Task: estimate the HSE result for V_O + 2 H near the a-HfO₂/a-Al₂O₃ interface (distance from interface 1 into the amorphous Al₂O₃: 0.1 Å) (remark: one site in one model; shallow levels aren't counted; the passivant doesn't stay bonded at the defect; the defect moves or rebonds away from this site; a nearby site is lower; a lower state of another sort isn't counted; its depth differs with its charge).
Answer: stable charge state at the VBM of amorphous HfO₂ 4 e and q(EF = E_CBM), a-HfO₂ 0.00 e

Q: What does HISS give for H interstitial near the amorphous HfO₂/amorphous SiO₂ interface (d = 4.0 Å from interface 1 into a-HfO₂, bonding: 1 O (q = +2), 3 Hf (q = -1)) (remark: one site in one model; shallow levels aren't counted; its depth differs with its charge)?
A: The stable charge state at the VBM of amorphous HfO₂ is 2 e and the q(EF = E_CBM), a-HfO₂ is -1 e.